First-principles data

Task: estimate the DFT-r2SCAN result for the recoil ejection of O from the surface of initially bare TiN(100), then modified (N replaced by 2 O: 5.6 per nm²) (kick along the outward normal to the O atom, which has 4 O-Ti bonds to the surface and lies 2.09 Å below the highest atom, 0.71 nm² cell at 0 K).
Answer: mean d_O-Ti to the surface prior to the kick 2.09 Å, QTAIM charge of the kicked O atom prior to the kick -1.31 e and average QTAIM charge of the Ti atoms directly bonded to it before the impulse 1.81 e